compound & symmetry & case & method & remark & result \\
\hline
ZnInGaO4 & R3m & Zr on In's site, in the growth that favours it most, with chemical potentials relative to the elements of -5.1 eV for Zr and -0.02 eV for In & r2SCAN with HSE06 band edges + a hydrogenic model with r2SCAN's band mass & not checked against measurements & defect formation energy of the 0 charge state for EF at the valence band edge 0.72 eV \\
anosovite-type Ta3N5 & - & C atom occupying a N lattice site (C_N), Wyckoff 4c, coordination shell 4 × Ta, avg. distance 2.14 Å, μ − μ(element) = 0 eV for C and -1.02 eV for N & r2SCAN with HSE06 band edges & an unsure finite-size correction; a lower state may be missing; not checked against measurements & defect formation energy of the +5 charge state for EF at the valence band edge -3.67 eV \\
zinc-blende GaSb & - & interstitial C atom (C_i), chemical potentials referenced to the elemental phases & hybrid DFT (HSE06) & an unsure finite-size correction; a lower state may be missing; not converged with the cell's size; not checked against measurements & defect formation energy of the -1 charge state for EF at the valence band edge 5.53 eV \\
3C-SiC & - & K atom occupying a C lattice site (K_C), chemical potentials referenced to the elemental phases & hybrid DFT (HSE06) & not checked against measurements & defect formation energy of the 0 charge state for EF at the valence band edge 11.91 eV \\
zinc-blende InSb & F-43m & interstitial P, in the growth that favours it most, with chemical potentials relative to the elements of -0.3 eV for P & r2SCAN+rVV10 with HSE06 band edges + a hydrogenic model with r2SCAN's band mass & an unsure finite-size correction; a lower state may be missing; not checked against measurements & defect formation energy of the 0 charge state for EF at the valence band edge 2.51 eV \\
diamond cubic Si & Fd-3m & Sb at a substitutional site (Sb_Si), dopant-favourable growth limit, (Δμ_Sb, Δμ_Si) = (0, 0) eV with respect to the elements & r2SCAN with HSE06 band edges & not checked against measurements & defect formation energy of the +1 charge state for EF at the valence band edge 0.11 eV; midgap formation energy 0.68 eV \\
anatase TiO2 & - & Ga atom occupying a Ti lattice site (Ga_Ti), dopant-favourable growth limit, (Δμ_Ga, Δμ_Ti) = (-3.57, -7.8) eV with respect to the elements & r2SCAN with HSE06 band edges & not checked against measurements & defect formation energy of the +3 charge state for EF at the valence band edge -0.45 eV; defect formation energy of the +2 charge state for EF at the valence band edge 0.24 eV; defect formation energy of the -1 charge state for EF at the valence band edge 2.88 eV; midgap formation energy 1.07 eV \\
zinc-blende InAs & - & Pt atom occupying an In lattice site (Pt_In), dopant-favourable growth limit, (Δμ_Pt, Δμ_In) = (-1.06, -0.35) eV with respect to the elements & r2SCAN+rVV10 with HSE06 band edges & not checked against measurements & defect formation energy of the +1 charge state for EF at the valence band edge 2.37 eV; defect formation energy of the 0 charge state for EF at the valence band edge 2.67 eV; defect formation energy of the -1 charge state for EF at the valence band edge 3.33 eV; defect formation energy of the -2 charge state for EF at the valence band edge 4.43 eV; midgap formation energy 2.58 eV \\
monoclinic B4C & Cm & interstitial W atom (W_i), chemical potentials referenced to the elemental phases & hybrid DFT (HSE06) & a lower state may be missing; a hybrid suits this metal reservoir poorly; not checked against measurements & defect formation energy of the -2 charge state for EF at the valence band edge 13.64 eV; defect formation energy of the -3 charge state for EF at the valence band edge 17.29 eV \\
trigonal LiNbO3 & - & interstitial Ru atom (Ru_i), optimal growth conditions for doping, Ru at 0 eV on a chemical-potential scale where the pure element is 0 & r2SCAN with HSE06 band edges & a lower state may be missing; an unsure finite-size correction; not checked against measurements & defect formation energy of the +6 charge state for EF at the valence band edge -12.77 eV \\
rhombohedral Bi2Te3 & R-3m & interstitial Cr, in the growth that favours it most, with chemical potentials relative to the elements of -0.48 eV for Cr & r2SCAN+rVV10 with HSE06 band edges & a lower state may be missing; not checked against measurements & defect formation energy of the +3 charge state for EF at the valence band edge -0.20 eV; defect formation energy of the +2 charge state for EF at the valence band edge -0.04 eV; defect formation energy of the +1 charge state for EF at the valence band edge 0.40 eV; midgap formation energy 0.81 eV \\
CaF2 & Fm-3m & P on F's site, in the growth that favours it most, with chemical potentials relative to the elements of -0.14 eV for P and -5.08 eV for F & r2SCAN with HSE06 band edges & not checked against measurements & defect formation energy of the +2 charge state for EF at the valence band edge -3.77 eV; defect formation energy of the +1 charge state for EF at the valence band edge 0.55 eV; defect formation energy of the 0 charge state for EF at the valence band edge 5.83 eV; defect formation energy of the -1 charge state for EF at the valence band edge 11.66 eV; defect formation energy of the -2 charge state for EF at the valence band edge 18.84 eV; midgap formation energy 5.27 eV \\